Simulation summary

Si0.5Ge0.5(100)-2×1 surface with one hydrogen atom bonded to each end of every dimer, tetrakis(dimethylamido)hafnium adsorbed, 1.22 nm² supercell
functional: r2SCAN+rVV10
remark: one random arrangement of the alloy
adsorption-induced dipole moment per cell, positive if its positive end points away from the surface: 0.15 e Å
ΔZPE for adsorption: 0.02 eV
entropy change on adsorption (harmonic approximation, 250 °C, 1 bar): -212 J/(mol K)

layered hexagonal (held flat) Al0.75Sc0.25N with Y on 8.33% of the cation sites, clamped to the wurtzite phase's (0001) plane at +3% biaxial strain, one quasi-random Al32Sc12Y4N48 cell
functional: r2SCAN+rVV10
effective coordination number of N: 4.1
average length of bonds to N: 1.981 Å

*CH2NH2 → *CH2 + *NH2 on the Si-terminated (111) facet of CoSi2
functional: rev-vdW-DF2
remark: not checked against measurements
reaction energy with each species adsorbed separately: -0.86 eV

diamond cubic Si, As(Si)-Pt(Si) associate, charge 0, spin 1/2, about Cs symmetry, nucleus: Si with 3 Si at 2.34 to 2.36 Å and 1 As at 2.38 Å, 3.88 Å from the atom with the most spin, mean of 2 alike
functional: DD-PBE0 on HSE06 geometries
site spin magnetisation (Voronoi-cell integration): 0.017 electrons

reaction Al(C2H5)(Cp)* → Al(C2H5)* + (Cp)* on Al-terminated γ-TiAl(110)
functional: rev-vdW-DF2
remark: this method puts whole depositions too far uphill
reaction energy with each species adsorbed separately: -0.21 eV

methylated amorphous SiO2 with 2.8 Si-CH3/nm² and 1.4 OH/nm² (model of SiOCH), MoO2Cl2 adsorbed on a full inhibitor layer of acetic acid (bound by AcOH + OH* → C2H3O2* + H2O; 0.7 per nm²), 1.45 nm² supercell
functional: ωB97M-V//r2SCAN+rVV10
remark: not checked against measurements; one patch of a glass that a learned potential made; the slab may have a lower form
non-dissociative adsorption energy (negative if bound): -0.60 eV

gallium zinc oxide (amorphous, 5 Ga per 1 Zn), Ga atom (neighbours O at 1.84, 1.93, 2.10, 2.15 and 2.26 Å; H at 1.68 Å; nearest metal Ga at 2.93 Å; 1.68 Å from the defect) at interstitial H (charge -1; as H on metal; nearest metals Ga at 1.7 Å, Ga at 2.0 Å, Ga at 2.2 Å, Ga at 2.7 Å and Ga at 2.9 Å)
functional: r2SCAN
remark: such values missed their lab check; a learned potential made the glass; usually not the lowest form at this charge
quadrupole interaction constant C_Q of the ⁷¹Ga nucleus: -29.7 MHz
η (EFG): 0.68

theta-NTa (P-6m2), point defect Ag(Ta)
functional: PBEsol
remark: not checked against measurements
change in defect formation energy at -1.5% volumetric strain under hydrostatic deformation: 72 meV
change in defect formation energy at +1.5% volumetric strain under hydrostatic deformation: -78 meV
formation energy shift under -2% in-plane biaxial strain on (001): 315 meV
formation energy shift under +2% in-plane biaxial strain on (001): -367 meV
ΔE^f (σ ∥ [100], ε = -1%): 66 meV
ΔE^f (σ ∥ [100], ε = +1%): -54 meV

a-InGaZnO4, Ga atom (bonded to 5 O; 3.63 Å from the defect) at interstitial H (charge -1; as a hydroxyl; nearest metals Ga at 2.4 Å, In at 2.6 Å, Ga at 2.7 Å, Zn at 2.8 Å and In at 3.3 Å)
functional: r2SCAN
remark: not checked against measurements; a learned potential made the glass; it may ionize in a larger cell; metals trap two of the electrons, and in HSE06 such forms are almost never as stable as charge +1; without the cell's charged background, about 0.2 eV higher per unit of positive charge; with the core hole its sign may differ
ΔEB(Ga 1s, initial state) with respect to the pristine-film Ga average: -0.07 eV
Ga 1s binding energy shift in the initial-state approximation, relative to the same atom without the defect: -0.11 eV

gallium zinc oxide (amorphous, 1 Ga per 2 Zn), Zn atom (neighbours O at 1.86, 1.92 and 1.95 Å; nearest metal Zn at 2.73 Å; 2.51 Å from the defect) at an O vacancy (charge +2; the missing O was bonded to 4 Zn; nearest metals Zn at 2.1 Å, Zn at 2.4 Å, Zn at 2.5 Å, Zn at 2.9 Å and Ga at 3.0 Å)
functional: r2SCAN ΔSCF
remark: not checked against measurements; a learned potential made the glass; includes a lasting rearrangement of the glass; without the cell's charged background, about 0.2 eV higher per unit of positive charge
XPS chemical shift ΔEb of the Zn 2p level relative to its mean in the defect-free film: 0.65 eV

gaseous HfCl4(CO)⁺, doublet, cation of: carbonyltetrachlorohafnium
functional: ωB97X-D3(BJ)
length of the shortest bond between central Hf and ligand Cl: 2.275 Å
maximum Hf–Cl distance (central atom to ligand): 2.441 Å
internuclear separation R(Hf–C): 2.463 Å
minimum C-Hf-Cl angle: 82 °
maximum C-Hf-Cl angle: 147 °
min ∠Cl-Hf-Cl: 65 °

gas-phase dissociative ionization e⁻ + PCl2(NEt2) → PCl2⁺ + NEt2 + 2 e⁻
functional: B2GP-PLYP-D3(BJ)//ωB97X-D3(BJ)
remark: not checked against measurements
thermochemical reaction threshold ΔE(0 K): 11.69 eV

an O vacancy near the interface of amorphous Al2O3 on amorphous SiO2, 1.2 Å into the amorphous Al2O3 from interface 2, at a site bonded to 2 Al
functional: HSE06
remark: one site in one model; a metastable level; this method missed its lab check; includes rebonding
vertical trap level ET − EV(a-Al2O3) for charge +1 → 0: 3.89 eV
E_relax after vertical transition (+1 → 0): 1.61 eV
vertical trap level ET − EV(a-Al2O3) for charge 0 → +1: 0.75 eV
E_relax after vertical transition (0 → +1): 1.53 eV
ΔQ (+1/0): 3.0 amu^½ Å

dimerized Ge(100)-(2×1), θ(H) = 1 ML, one H on every dimer atom, reaction Ge-H* + TiCl4 → Ge-TiCl3* + HCl (ligand exchange on a hydrogen-ended surface), 1.28 nm² surface cell
functional: transition-state theory on rev-vdW-DF2//r2SCAN+rVV10
remark: not checked against measurements
log10(k/s⁻¹) from the adsorbed state at 300 °C: 2.2
log10(k/s⁻¹) from the adsorbed state at 400 °C: 3.8

perovskite-structured PbTiO3, epitaxial (001) film at -3% misfit strain, P4mm symmetry, apc ≤ bpc, single-domain state at 0 K, strain held fixed
functional: PBEsol
remark: the same calculation in r2SCAN+rVV10 missed its lab check; functionals give different forms of the perovskite cell; the cell is polar, so this may be a frozen ferroelectric's response
ΔD/(ε0 ΔE) normal to the film between E = ±1 MV/cm: 23.4
out-of-plane induced polarization at 1 MV/cm (stiffer sense): 1.96 μC cm⁻²
stored energy density U (E = 1 MV/cm, out of plane, stiffer polarity): 0.96 J/cm³

Mo(110) with a 0.5 ML p(2×1) O overlayer in threefold hollow sites, reaction H2 → H* + H* (dissociative adsorption), 1.12 nm² surface cell
functional: transition-state theory on rev-vdW-DF2//r2SCAN+rVV10
remark: r2SCAN+rVV10 missed its lab check on barriers
common logarithm of the barrier-crossing frequency per free site, in s⁻¹, from the gas at 1 Torr and 100 °C: 3.8
common logarithm of the barrier-crossing frequency per free site, in s⁻¹, from the gas at 1 Torr and 200 °C: 3.8
common logarithm of the barrier-crossing frequency per free site, in s⁻¹, from the gas at 1 Torr and 300 °C: 3.8
common logarithm of the barrier-crossing frequency per free site, in s⁻¹, from the gas at 1 Torr and 400 °C: 3.8

InP(110) surface carrying 10.9 adsorbed fluorine atoms per nm², with no adsorbates beforehand, 1.47 nm² surface cell
functional: r2SCAN+rVV10
remark: a rebuilt layer, which a real surface needn't reach
broken backbonds per supercell: 6

gas-phase reaction ReMe(CO)5 → Re(CO)5 + Me
functional: a collision-limit estimate on CCSD(T)//PBE0-D3(BJ)
remark: not checked against measurements
upper bound on log10(k∞/s⁻¹) at 200 °C: -8.3
upper bound on log10(k∞/s⁻¹) at 300 °C: -3.6
upper bound on log10(k∞/s⁻¹) at 400 °C: -0.3

the reaction Rh(CH2CHCHCH2)Cp(g) → Rh(s) + 25/4 C(s) + 11/4 CH4(g)
functional: RPBE//rev-vdW-DF2
remark: this method missed its lab check, putting depositions too far uphill
electronic energy of reaction: -3.77 eV
Gibbs free energy change at 200 °C for gaseous reactants and products each at 1 bar: -4.73 eV
Gibbs free energy change at 300 °C for gaseous reactants and products each at 1 bar: -4.91 eV
Gibbs free energy change at 400 °C for gaseous reactants and products each at 1 bar: -5.08 eV

hydrogenated amorphous silicon carbon nitride (SiCN:H) with 39 at.% H (model composition Si36N22C28H54), reaction Si-H + HBr → Si-Br + H2 of one molecule with one Si-H bond, for a single site chosen for its low-energy transition state, bond length 1.5 Å, the Si under attack bound to 1 H, 2 N and 1 C and the departing H to 1 Si
functional: PBE0-D3(BJ) on r2SCAN+rVV10 geometries
remark: not checked against measurements; the glass is a bond-switching model
pre-reactive complex energy relative to the separated reactants (free molecule and empty glass): -0.55 eV

amorphous WN with one W atom replaced by Re, sample mean, one value per site
functional: PBEsol on r2SCAN geometries
remark: not checked against measurements; a learned potential made the glass
substitutional energy with respect to bulk rhenium and bulk tungsten: 0.85 eV

InAs:Cd (F-43m, N_Cd = 5.6×10²⁰ cm⁻³, 3.12% of In sites), r2SCAN+rVV10 cell dimensions of the dopant-free crystal, periodic dopants in the neutral charge state, local point group -43m
functional: r2SCAN
remark: not checked against measurements
mean bond distance between the cadmium atom and its first neighbours: 2.622 Å
displacement Δr of Cd relative to the host lattice site: 0.00 Å
mean NN distance dNN of the replaced atom (undoped host): 2.634 Å

amorphous Al2O3 with 7.2 OH per nm², reaction O-H* + Si3H8 → O-SiH(SiH3)2* + H2, 1.11 nm² cell, gas at 10 Pa
functional: transition-state theory on r2SCAN+rVV10
remark: this method missed its lab check on sticking probabilities; a higher saddle may lie on the way; includes a surface proton's move; one patch of a glass that a learned potential made; other bonds change too; the slab has a lower form
Arrhenius Ea of the reaction from the adsorbed state at 250 °C: 0.81 eV
log10(A / s⁻¹) for the reaction from the adsorbed state at 250 °C: 11.4
lg(k/s⁻¹) for the reaction starting from the adsorbed state, 250 °C: 3.6

Lu- and Nb-codoped o-ZrO2 (Pca2₁), Lu at 12.5% and Nb at 12.5% of the cation sublattice, zero stress, single Zr24Lu4Nb4O64 SQS, homogeneous polarization switching via Pbcm, O ions crossing the cation planes
functional: LDA
remark: not checked against measurements
energy barrier to polarisation reversal, ΔEb: 125.1 meV per formula unit
reaction energy of polarization switching, E_final − E_initial, without dopant rearrangement: -0.1 meV per formula unit
spontaneous polarisation along c, taken as half the switched charge: 65.6 μC cm⁻²

polar orthorhombic (Pca21) Hf0.5Zr0.5O2 with Ca on 6.25% of the cation sites and compensating vacancies on 3.12% of the O sites, (001) film at -2% biaxial strain, one quasi-random Hf15Zr15Ca2O62 cell, single domain, axis 1 the long one and 3 along the polarization as counted from fluorite
functional: r2SCAN
remark: not checked against measurements
piezoelectric modulus e33: -0.45 C/m2
piezoelectric modulus e31: -0.19 C/m2
piezoelectric modulus e32: -1.64 C/m2
piezoelectric modulus e15: 0.05 C/m2
piezoelectric modulus e24: 0.71 C/m2

β-BW (Cmcm), (100) single crystal, transport along [001], fully diffuse surface scattering (p = 0)
functional: r2SCAN + a Boltzmann size-effect model
remark: not checked against measurements; its bulk resistivity comes from a calculation that missed its lab check
electrical resistivity at T = 295 K for a square cross-section interconnect line with 5 nm width: 22.5 uOhm cm
electrical resistivity at T = 295 K for a square cross-section interconnect line with 10 nm width: 16.6 uOhm cm
electrical resistivity at T = 295 K for a square cross-section interconnect line with 20 nm width: 13.6 uOhm cm

initially bare amorphous HfO2, after replacing 5.0 O per nm² by 2 Br each, removal of one surface atom as HfBr4(g), 1.20 nm² cell
functional: HSE06//r2SCAN+rVV10
remark: not checked against measurements; a rebuilt layer, which a real surface needn't reach; an upper bound; one patch of a glass that a learned potential made
energy of removal at the most favourable site found, using surface ligands where any are needed: -0.02 eV

Au4In2Rb (I4/mcm), r2SCAN lattice parameters and atomic positions
functional: LAK
⟨vF⟩: 9.04 ×10⁵ m/s

gaseous SiHFI⁻, singlet, anion of: fluoroiodosilyl radical
functional: ωB97X-D3(BJ)
E_ZPE: 0.285 eV

vacuum-separated Hf0.5Zr0.5O2 (100) slab containing 8 cation planes and constructed from the tetragonal structure (space group P42/nmc), indexing cell: 3.6 × 3.6 × 5.2 Å, cation order: alternating Hf/Zr planes, surface cell: 2×1, adsorbates: none
functional: r2SCAN+rVV10
remark: not checked against measurements; it may have no barrier to the lower form; only metastable; the k-mesh can miss a band edge
IP (surface with the higher vacuum level): 7.04 eV
ionisation potential referenced to the lower of the two faces' vacuum levels: 5.54 eV
electron affinity referenced to the higher of the slab's two vacuum levels: 4.10 eV
EA (lower-vacuum-level face): 2.60 eV
calculated energy band gap (counting any surface states): 2.9 eV

pair of neutral B and Nb atoms in vacuum, state: lowest found, ratio: interaction energy / unscreened nuclear repulsion energy
functional: scalar-relativistic r2SCAN
remark: not checked against measurements
screening function χ at an internuclear separation of 0.4 Å: 0.116
screening function χ at an internuclear separation of 0.45 Å: 0.0944
screening function χ at an internuclear separation of 0.5 Å: 0.0777
screening function χ at an internuclear separation of 0.6 Å: 0.0542
screening function χ at an internuclear separation of 0.7 Å: 0.0380
screening function χ at an internuclear separation of 0.8 Å: 0.0261

subsurface interstitial H under the Si-terminated tetragonal WSi2(112) surface, the most weakly bound atom of an adsorbed layer of 9.7 H atoms/nm² (8 per cell), with the others left on the surface, most stable site 2.15 to 4.3 Å deep
functional: RPBE on rescaled rev-vdW-DF2 geometries
remark: the same calculation in rev-vdW-DF2 missed its lab check on pure metals
energy relative to the H adatom: 1.45 eV